wurtzite Al0.67Sc0.33N(0001) film sandwiched between two Mo(110) electrodes under short-circuit boundary conditions, 8 cation planes thick, ordered alloy with zigzag chains of the rarer cation, bcc Mo strained to fit the film, single domain, with 1/3 F added for each outermost cation at its top interface, at the top electrode | PBEsol on r2SCAN+rVV10 geometries (remark: the same calculation in r2SCAN+rVV10 missed its lab check; an interface reacted; includes any change in the interface's bonding) | switching-induced shift of the electron injection barrier (P away from minus toward the electrode) -0.26 eV
wurtzite-type Al0.67Sc0.33N(0001) capacitor with Ti-terminated TiN(111) electrodes at zero bias, 8 cation planes thick, ordered alloy with zigzag chains of the rarer cation, rock-salt TiN strained to fit the film, abrupt single-domain model, with Al in place of all the outermost cations at its top interface, at the top electrode | r2SCAN+rVV10 (remark: this method missed its lab check; the electrode is strained by up to 5.6%; includes any change in the interface's bonding) | switching-induced shift of the electron injection barrier (P away from minus toward the electrode) -1.00 eV | effective interfacial screening length -0.038 Å
a shorted capacitor of polar (Pca21) Hf0.5Zr0.5O2 (001) between W(110) electrodes, 8 cation planes thick, ordered alloy, bcc W strained to fit the film, abrupt single-domain model, polarization counted from cubic fluorite, with 1/2 O removed and 1/2 F added for each outermost cation at its top interface, at the bottom electrode | PBEsol on r2SCAN+rVV10 geometries (remark: the same calculation in r2SCAN+rVV10 missed its lab check; includes any change in the interface's bonding) | switching-induced shift of the electron injection barrier (P away from minus toward the electrode) -0.42 eV
a shorted capacitor of polar (Pca21) Hf0.5Zr0.5O2 (001) between Mo(110) electrodes, 8 cation planes thick, ordered alloy, bcc Mo strained to fit the film, single domain, polarization counted from cubic fluorite, with Ge in place of all the outermost cations at its top interface, at the top electrode | r2SCAN+rVV10 (remark: this method missed its lab check; an interface reacted; includes any change in the interface's bonding) | switching-induced shift of the electron injection barrier (P away from minus toward the electrode) 1.68 eV | effective interfacial screening length 0.173 Å
ferroelectric Pca2_1 Hf0.5Zr0.5O2(001) film sandwiched between O-terminated IrO2(100) electrodes under short-circuit conditions, 8 cation planes thick, ordered alloy, rutile IrO2 strained to fit the film, abrupt single-domain model, polarization counted from cubic fluorite, with 1/2 O removed for each outermost cation at its top interface, at the bottom electrode | spin-polarized r2SCAN+rVV10 on geometries relaxed without spin (remark: the same calculation in r2SCAN+rVV10 missed its lab check; an electrode reconstructed; includes any change in the interface's bonding) | switching-induced shift of the electron injection barrier (P away from minus toward the electrode) 2.19 eV
FE PbZr0.5Ti0.5O3 (tetragonal, P4mm, (001) orientation) between the Rh-terminated faces of two RhAl(001) electrodes shorted together, 17 cation planes thick, ending in (Zr,Ti)O2, ordered alloy, CsCl-type RhAl strained to fit the film, abrupt single-domain model | PBEsol with a finer k-mesh on r2SCAN+rVV10 geometries (remark: the same calculation in r2SCAN+rVV10 missed its lab check; the electrode is strained by up to 5.2%; carriers spilled into the film in r2SCAN+rVV10, so barriers and fields reflect a pinned band edge, not the interface; includes any change in the interface's bonding) | switching-induced shift of the electron injection barrier (P away from minus toward the electrode) 1.36 eV
wurtzite Al0.67Sc0.33N(0001) film sandwiched between two Pt(111) electrodes under short-circuit boundary conditions, 8 cation planes thick, ordered alloy with zigzag chains of the rarer cation, fcc Pt strained to fit the film, abrupt single-domain model, with W in place of the metal of the electrode's first plane at its top interface, at the top electrode | PBEsol with a finer k-mesh on r2SCAN+rVV10 geometries (remark: the same calculation in r2SCAN+rVV10 missed its lab check; an electrode reconstructed; includes any change in the interface's bonding) | switching-induced shift of the electron injection barrier (P away from minus toward the electrode) -0.76 eV
short-circuited Al(111)/Pca2_1-Hf0.5Zr0.5O2(001)/Al(111) heterostructure, 8 cation planes thick, ordered alloy, fcc Al strained to fit the film, abrupt single-domain model, polarization counted from cubic fluorite | LDA on r2SCAN+rVV10 geometries (remark: the same calculation in r2SCAN+rVV10 missed its lab check; the electrode is strained by up to 6.9%; includes any change in the interface's bonding) | switching-induced shift of the electron injection barrier (P away from minus toward the electrode) -0.20 eV